In4Se3S, Cl substituting for Se (site 3 of 3) in a sheet, 1 in 12 by DFT (r2SCAN) → lattice constant a 4.002 Å, lattice constant b 6.967 Å, height between the outermost atoms 5.396 Å, mean distance from the doped site to its 3 nearest neighbours 2.722 Å, change in area per atom 0.782 %
AgAlSnSe<sub>4</sub> (space group Imma, #74), Hg-on-Al substitution (HgAl), 1 out of 4 by DFT (r2SCAN) → lattice constant a 7.743 Å, lattice constant b 7.946 Å, lattice constant c 11.21 Å, mean distance from the doped site to its 6 nearest neighbours 2.804 Å, change in volume per atom 2.100 %
Fe<sub>2</sub>Pt<sub>3</sub>Cu (space group P4/mmm, #123) by DFT-PBEsol → lattice constant a 2.709 Å, lattice constant c 10.91 Å, density 15.77 g/cm³, mean distance to the nearest neighbour 2.630 Å, mean distance from Pt to its 12 nearest neighbours 2.664 Å
Ce<sub>3</sub>Pt<sub>3</sub>Bi<sub>4</sub> (space group I-43d, #220), Pb-on-Bi substitution (PbBi), 1 out of 16 by DFT-PBEsol → lattice constant a 9.905 Å, mean distance from the doped site to its 3 nearest neighbours 2.795 Å, change in volume per atom -0.077 %